When the Cs2WBr6 (111) surface (space group Fm-3m, no. 225) (t_film = 6.1 Å) is calculated with PET-OMAD-S (machine-learned potential), the surface energy γ is 0.08 J m⁻². We ran SCAN on GaAlS3 (space group Pnma, no. 62) and found that its computed E_gap is 3.20 eV. When the (010) surface of BaPdCl4 (space group Pbcn) (12.4 Å film) is calculated with r2SCAN+D3(BJ), the CBM depth below vacuum is 4.19 eV. When Hf replacing Sn in rock-salt SnTe (space group Fm-3m, no. 225) (substitution level 1/16) is calculated with MACE-MPA-0 (machine-learned potential), the ΔE_sub is -0.33 eV. When the CsZnAs (11-20) surface (space group P-6m2, no. 187) (t_film = 4.2 Å) is calculated with HISS+SOC, the CBM depth below vacuum is 1.36 eV. We ran r2SCAN+SOC on Ga2Al2N3P (space group R3m, no. 160) (remark: doubtful: it includes the strain energy of another functional's geometry) and found that its E_form is -0.79 eV per atom. When Na4SeS3 (space group P3m1, no. 156) is calculated with HSE06, the computed E_gap is 2.12 eV. We ran r2SCAN+rVV10 on the Ag2GeSSe2 (010) surface (space group Cmc2_1, no. 36) (t_film = 3.6 Å) and found that its CBM depth below vacuum is 3.72 eV.